Calculated properties

amorphous 5:1:3 indium-gallium-zinc oxide, O atom (bonded to 1 In, 1 Ga and 2 Zn; 2.79 Å from the defect) at an O vacancy (charge 0; the missing O was bonded to 2 In and 2 Zn; nearest metals Zn at 1.5 Å, In at 1.9 Å, In at 2.0 Å, Zn at 2.9 Å and Zn at 3.5 Å)
functional: LAK on r²SCAN geometries
remark: such values missed their lab check; a learned potential made the glass; the structure isn't a minimum in HSE06
C_Q (e²qQ/h) of ¹⁷O: 2.48 MHz

Ga2O3 in the amorphous state, O atom (bonded to 3 Ga; 3.65 Å from the defect) at an O vacancy (charge 0; the missing O was bonded to 3 Ga; nearest metals Ga at 2.1 Å, Ga at 2.1 Å, Ga at 2.3 Å, Ga at 3.0 Å and Ga at 3.2 Å)
functional: LAK on r²SCAN geometries
remark: such values missed their lab check; a learned potential made the glass
C_Q (e²qQ/h) of ¹⁷O: 4.23 MHz

amorphous 1:1:2 indium-gallium-zinc oxide, O atom (bonded to 1 Ga and 2 Zn; 3.40 Å from the defect) at interstitial H (charge -1; as H on metal; nearest metals Zn at 1.6 Å, Ga at 1.8 Å, Zn at 2.9 Å, Ga at 3.0 Å and Ga at 3.3 Å)
functional: r2SCAN meta-GGA
remark: such values missed their lab check; a learned potential made the glass; usually not the lowest form at this charge; includes a lasting rearrangement of the glass
C_Q (e²qQ/h) of ¹⁷O: -4.65 MHz
EFG asymmetry parameter η: 0.79

amorphous gallium zinc oxide with an atomic Ga:Zn ratio of 1:1, O atom (bonded to 2 Ga and 1 Zn; 3.96 Å from the defect) at interstitial H (charge +1; as a hydroxyl; nearest metals Ga at 2.4 Å, Zn at 2.6 Å, Ga at 2.7 Å, Zn at 2.9 Å and Ga at 3.1 Å)
functional: HSE06 on r²SCAN geometries
remark: such values missed their lab check; a learned potential made the glass
C_Q (e²qQ/h) of ¹⁷O: 4.98 MHz

amorphous In-Ga-Zn oxide (In:Ga:Zn = 10:1:1), O atom (bonded to 4 In; 2.92 Å from the defect) at an O vacancy holding one H (charge +1; as H on metal; the missing O was bonded to 3 In and 1 Ga; nearest metals Ga at 1.9 Å, In at 2.3 Å, In at 2.5 Å, In at 2.8 Å and In at 3.5 Å)
functional: LAK on r²SCAN geometries
remark: such values missed their lab check; a learned potential made the glass
C_Q (e²qQ/h) of ¹⁷O: 2.13 MHz

amorphous In-Ga-Zn oxide (In:Ga:Zn = 3:2:1), O atom (bonded to 2 In, 1 Ga and 1 Zn; 3.01 Å from the defect) at an O vacancy holding one H (charge -1; as H on metal; the missing O was bonded to 2 In and 1 Ga; nearest metals Ga at 1.7 Å, In at 1.8 Å, In at 2.2 Å, Ga at 3.1 Å and Ga at 3.4 Å)
functional: r2SCAN meta-GGA
remark: such values missed their lab check; a learned potential made the glass; it may ionize in a larger cell; metals trap two of the electrons, and in HSE06 such forms are almost never as stable as charge +1
C_Q (e²qQ/h) of ¹⁷O: -2.72 MHz
EFG asymmetry parameter η: 0.62

amorphous indium zinc oxide with an atomic In:Zn ratio of 1:3, O atom (bonded to 4 Zn; 3.89 Å from the defect) at an O vacancy (charge +2; the missing O was bonded to 4 Zn; nearest metals Zn at 1.5 Å, Zn at 1.9 Å, Zn at 2.8 Å, Zn at 2.9 Å and Zn at 3.0 Å)
functional: r2SCAN meta-GGA
remark: such values missed their lab check; a learned potential made the glass; includes a lasting rearrangement of the glass
C_Q (e²qQ/h) of ¹⁷O: 1.24 MHz
EFG asymmetry parameter η: 0.53

amorphous In-Zn oxide (In:Zn = 1:2), O atom (bonded to 4 Zn; 3.13 Å from the defect) at an O vacancy holding one H (charge +1; as H on metal; the missing O was bonded to 1 In and 3 Zn; nearest metals Zn at 1.7 Å, In at 1.9 Å, Zn at 2.2 Å, Zn at 2.7 Å and In at 3.3 Å)
functional: LAK on r²SCAN geometries
remark: such values missed their lab check; a learned potential made the glass; the sign means little, as η is near 1
C_Q (e²qQ/h) of ¹⁷O: 2.38 MHz